First-principles data

With HSE06, we obtain for Al1 Ca1 In1 Se4 (space group I-4, no. 82) (-2% biaxial strain parallel to (100)) a calculated band gap of 3.27 eV. With PBEsol, we obtain for As7 Ga6 In1 (space group R3, no. 146) (keeping the InGa6P7 lattice) a calculated band gap of 1.12 eV. Calculations on Ge5 S1 Se2 Te2 (space group R-3m, no. 166) with AM05 (remark: doubtful: the gap is so narrow that the bands may be crossed or inverted) yield a calculated band gap of 0.08 eV. With PBE0, we obtain for Cs2CuAuCl2Br4 (space group I4/mmm) (-1% uniaxial strain along [100]) a calculated band gap of 1.89 eV. Calculations on C1 O8 Si3 (space group C2, no. 5) with DD-PBE0 yield a calculated band gap of 10.78 eV. Calculations on Ru2NiAl (space group Fm-3m) (+1% biaxial strain in the (001) plane) with HSE06 yield a calculated band gap of 0.00 eV. With r²SCAN, we obtain for Ba1 Mo1 S4 (space group I41/a, no. 88) a calculated band gap of 1.32 eV. With LDA, we obtain for C14H12Br4 (space group P-1) (at 1.5 GPa) a calculated band gap of 2.24 eV. With DSH, we obtain for BiSbO4 (space group I41/amd) (on the lattice of BiVO4) a calculated band gap of 4.03 eV. Calculations on Mg5PdIn2 (space group I4/mmm) (+1% biaxial strain in the (001) plane, other dimensions held) with HSE06 yield a calculated band gap of 0.00 eV. Calculations on C8H24Al2N2 (space group P21/c) with DD-RSH-CAM yield a calculated band gap of 8.91 eV. Calculations on Hf1 Mo4 O16 Zr1 (space group C2, no. 5) ((001) plane strained biaxially by +1%, remaining dimensions unchanged) with vdW-DF2 yield a calculated band gap of 2.91 eV. With r²SCAN, we obtain for YMnC2 (space group Cmcm) (spins 90° spiral) a calculated band gap of 0.00 eV. Calculations on Cd7 S1 Te6 (space group I-4m2, no. 119) with HSE06 yield a calculated band gap of 1.46 eV. With HISS, we obtain for Ir2 Ta3 V1 (space group Fmm2, no. 42) a calculated band gap of 0.00 eV. Calculations on Cu1 Ga3 (space group P42/mnm, no. 136) with SOGGA yield a calculated band gap of 0.00 eV. With HSE12s, we obtain for Ge4 Ni1 Pd2 Pt1 (space group Pm, no. 6) (+4.5% strain applied along the [001] axis) a calculated band gap of 0.00 eV. With rev-vdW-DF2, we obtain for trigonal silver fulminate (AgNCO) a calculated band gap of 2.89 eV. Calculations on P1 Se3 Sn2 Te1 (space group C2, no. 5) with PBEsol yield a calculated band gap of 0.00 eV. With HSE06, we obtain for Ga3 In2 N7 Sc2 (space group I4/mmm, no. 139) a calculated band gap of 1.83 eV. Calculations on Eu3MgPt4 (space group P4/mmm) with HSE06 yield a calculated band gap of 0.00 eV. Calculations on C4 Si1 Ta2 Ti1 (space group P3m1, no. 156) (+2% biaxial strain parallel to (10-10)) with HSE06 yield a calculated band gap of 0.00 eV. With LDA, we obtain for ordered In0.875Ga0.125Sb (space group P-4m2, no. 115) (+1.6% uniaxial deformation along [110], cell otherwise fixed) a calculated band gap of 0.00 eV. Calculations on tungsten(VI) chloride (space group P-31m, no. 162) with evGW@r²SCAN yield a calculated band gap of 3.93 eV.